Calculated properties

AlN, platinum-on-aluminum substitution, charge -1, spin 1, about Cs symmetry, nucleus: Al with 4 N at 1.85 to 1.91 Å, 3.03 Å from the atom with the most spin by PBEsol on HSE06 geometries => ²⁷Al quadrupolar coupling constant -4.48 MHz, integrated spin magnetization in the atom's Voronoi volume 0.005 electrons
alpha-Al₂O₃ in R-3c, bismuth-on-aluminum substitution, charge +1, spin 1/2, about C3 symmetry, nucleus: Al with 6 O at 1.82 to 2.00 Å, 3.43 Å from the atom with the most spin, mean of 3 alike by HSE06 hybrid DFT => ²⁷Al quadrupolar coupling constant -4.66 MHz, electric field gradient asymmetry parameter 0.52, integrated spin magnetization in the atom's Voronoi volume -0.001 electrons, p-orbital spin population in the atom's PAW sphere -0.001 electrons